{"compound": "Ca4Cu2Mn9O24", "space_group": "No. 8", "method": "r²SCAN", "ρ [g/cm^3]": 4.49, "cohesive energy of the solid [eV/atom]": 5.11}
{"compound": "CsTl2F7", "space_group": "No. 139", "method": "r²SCAN", "ρ [g/cm^3]": 7.11, "E_hull (compound itself excluded from the hull) [meV/atom]": 107, "cohesive energy of the solid [eV/atom]": 3.26}
{"compound": "TaOs2B", "space_group": "No. 63", "method": "r²SCAN", "ρ [g/cm^3]": 18.60, "E_hull (compound itself excluded from the hull) [meV/atom]": 130, "cohesive energy of the solid [eV/atom]": 7.93, "DOS at EF [per eV per atom]": 0.70}
{"compound": "Co4InO8", "space_group": "No. 216", "method": "r2SCAN+U", "ρ [g/cm^3]": 5.82, "E_hull (compound itself excluded from the hull) [meV/atom]": 109}
{"compound": "RbMnO2", "space_group": "No. 59", "method": "r2SCAN+U+rVV10", "ρ [g/cm^3]": 5.03, "E_hull (compound itself excluded from the hull) [meV/atom]": 64}
{"compound": "Ni3HgPbS2", "space_group": "R-3m", "method": "r²SCAN", "ρ [g/cm^3]": 8.84, "E_hull (compound itself excluded from the hull) [meV/atom]": -15, "cohesive energy of the solid [eV/atom]": 3.67, "DOS at EF [per eV per atom]": 0.26}
{"compound": "RbSb", "space_group": "No. 19", "method": "r²SCAN", "ρ [g/cm^3]": 3.96, "E_hull (compound itself excluded from the hull) [meV/atom]": -38, "cohesive energy of the solid [eV/atom]": 2.22, "observed": "density = 4.08 g/cm³ (X-ray)"}
{"compound": "BaMo3Te3", "space_group": "No. 176", "method": "r2SCAN+rVV10", "ρ [g/cm^3]": 7.39, "E_hull (compound itself excluded from the hull) [meV/atom]": 52, "cohesive energy of the solid [eV/atom]": 4.69}
{"compound": "dolomite-type BaTi(BO3)2", "method": "r2SCAN+U", "ρ [g/cm^3]": 4.17, "E_hull (compound itself excluded from the hull) [meV/atom]": -15}
{"compound": "MoFeP", "space_group": "No. 62", "system": "without spin polarization", "method": "r²SCAN", "ρ [g/cm^3]": 8.50, "cohesive energy of the solid [eV/atom]": 5.01, "DOS at EF [per eV per atom]": 0.76}
{"compound": "Ag2TeS", "space_group": "P21/c", "method": "GGA-PBE", "ρ [g/cm^3]": 6.21, "cohesive energy of the solid [eV/atom]": 2.65}
{"compound": "bismuthinite (Bi2S3)", "space_group": "Pnma", "method": "r2SCAN+rVV10", "ρ [g/cm^3]": 6.81, "E_hull (compound itself excluded from the hull) [meV/atom]": -90, "cohesive energy of the solid [eV/atom]": 3.32, "observed": "density = 6.78 g/cm³ (bismuthinite, natural mineral), cohesive energy = 2.89 eV per atom (heats of formation)"}
{"compound": "ThUSb2N2", "space_group": "No. 129", "method": "r²SCAN", "ρ [g/cm^3]": 9.13, "E_hull (compound itself excluded from the hull) [meV/atom]": 23, "cohesive energy of the solid [eV/atom]": 5.68, "DOS at EF [per eV per atom]": 0.12}
{"compound": "Li3B2Cl9", "space_group": "No. 4", "method": "r2SCAN+rVV10", "ρ [g/cm^3]": 1.81, "E_hull (compound itself excluded from the hull) [meV/atom]": 41, "cohesive energy of the solid [eV/atom]": 3.63}
{"compound": "KCuF4", "space_group": "No. 15", "method": "r2SCAN+rVV10", "ρ [g/cm^3]": 3.74, "E_hull (compound itself excluded from the hull) [meV/atom]": -13, "cohesive energy of the solid [eV/atom]": 3.66}
{"compound": "ScVO3", "space_group": "Pnma", "method": "r2SCAN+U", "ρ [g/cm^3]": 4.62, "E_hull (compound itself excluded from the hull) [meV/atom]": 35}
{"compound": "CdInAlTe4", "space_group": "Pc", "method": "r²SCAN", "ρ [g/cm^3]": 5.24, "cohesive energy of the solid [eV/atom]": 2.85}
{"compound": "ScCu2Al", "space_group": "Fm-3m", "method": "r²SCAN", "ρ [g/cm^3]": 5.66, "E_hull (compound itself excluded from the hull) [meV/atom]": -17, "cohesive energy of the solid [eV/atom]": 4.29, "DOS at EF [per eV per atom]": 0.37}
{"compound": "LiCu3Tc2O6", "space_group": "No. 2", "method": "r2SCAN+rVV10", "ρ [g/cm^3]": 6.27, "E_hull (compound itself excluded from the hull) [meV/atom]": 11, "cohesive energy of the solid [eV/atom]": 5.04}
{"compound": "RbBaIrH6", "space_group": "No. 216", "method": "r²SCAN", "ρ [g/cm^3]": 5.15, "E_hull (compound itself excluded from the hull) [meV/atom]": -35, "cohesive energy of the solid [eV/atom]": 3.28}
{"compound": "Cr2TaO6", "space_group": "No. 4", "method": "r2SCAN+U", "ρ [g/cm^3]": 6.77}
{"compound": "TlPrTe2", "space_group": "No. 166", "method": "r2SCAN+rVV10", "ρ [g/cm^3]": 6.82, "E_hull (compound itself excluded from the hull) [meV/atom]": -25, "observed": "density = 6.76 g/cm³ (α-NaFeO2 type, X-ray density)"}
{"compound": "LaPtIn", "space_group": "No. 62", "method": "r²SCAN", "ρ [g/cm^3]": 10.38, "E_hull (compound itself excluded from the hull) [meV/atom]": 17, "cohesive energy of the solid [eV/atom]": 5.09, "DOS at EF [per eV per atom]": 0.50}
{"compound": "Fe3O5", "space_group": "No. 15", "method": "r2SCAN+U", "ρ [g/cm^3]": 4.99, "E_hull (compound itself excluded from the hull) [meV/atom]": 88, "DOS at EF [per eV per atom]": 0.01}